DFT results

Within r²SCAN+rVV10 shifted to the HSE06 gap, DySmBr3 (C2/m) is found to have a refractive index at 589 nm (at 9° from a) of 1.81, a refractive index at 589 nm (nearly perpendicular to the ab plane) of 2.78 and a refractive index at 589 nm (along b) of 2.39.
TlSrIO6 (P312) was studied in r²SCAN shifted to the HSE06 gap, where its refractive index at 589 nm (across c) equals 1.95 and its refractive index at 589 nm (along c) equals 1.85.
Within r²SCAN shifted to the HSE06 gap, Cd3O6S (P-1) is found to have a refractive index at 589 nm (at 26° from b) of 1.84, a refractive index at 589 nm (at 20° from a) of 1.84 and a refractive index at 589 nm (at 30° from c) of 1.86.
Within r²SCAN+rVV10 shifted to the HSE06 gap, BaK2SiTe4 (I-42m) is found to have a refractive index at 589 nm (across c) of 2.62 and a refractive index at 589 nm (along c) of 2.70.
FeZnO3 (P-1) was studied in r²SCAN+U shifted to the HSE06 gap, where its refractive index at 589 nm (at 55° from c) equals 2.91, its refractive index at 589 nm (at 37° from b) equals 3.83 and its refractive index at 589 nm (at 34° from a) equals 4.30.
BeCsI3 (C2/m) was studied in r²SCAN+rVV10 shifted to the HSE06 gap, where its refractive index at 589 nm (at 43° from a) equals 1.93, its refractive index at 589 nm (at 46° from c) equals 1.96 and its refractive index at 589 nm (along b) equals 1.97.
Within r²SCAN shifted to the HSE06 gap, calcium zirconium sulfide (CaZrS3) (Pnma) is found to have a refractive index at 589 nm (along a) of 3.15, a refractive index at 589 nm (along b) of 3.04 and a refractive index at 589 nm (along c) of 3.14.
MnZnSi4O10 (P4/ncc) was studied in r²SCAN+U shifted to the HSE06 gap, where its refractive index at 589 nm (across c) equals 1.64 and its refractive index at 589 nm (along c) equals 1.63.
Within r²SCAN+rVV10 shifted to the HSE06 gap, ZnMgF4 (C2/m) is found to have a refractive index at 589 nm (perpendicular to the bc plane) of 1.40, a refractive index at 589 nm (along b) of 1.44 and a refractive index at 589 nm (along c) of 1.44. Experimentally, ZnMgF4 (phase not stated) has a refractive index of 1.4 (single crystal, at 589 nm, in the basal plane) and a refractive index of 1.41 (single crystal, at 589 nm, along c).
Within r²SCAN+U+rVV10 shifted to the HSE06 gap, VAg2TlCl6 (P1) is found to have a refractive index at 589 nm (at 26° from b) of 2.09, a refractive index at 589 nm (nearly perpendicular to the bc plane) of 2.17 and a refractive index at 589 nm (at 7° from c) of 2.20.
Within r²SCAN+rVV10 shifted to the HSE06 gap, CdCs2Br2F2 (I4/mmm) is found to have a refractive index at 589 nm (across c) of 1.71 and a refractive index at 589 nm (along c) of 1.81.
Within r²SCAN+rVV10 shifted to the HSE06 gap, C7H11NO8Sr (P-1) is found to have a refractive index at 589 nm (at 44° from b) of 1.50, a refractive index at 589 nm (at 16° from c) of 1.82 and a refractive index at 589 nm (at 25° from a) of 1.83.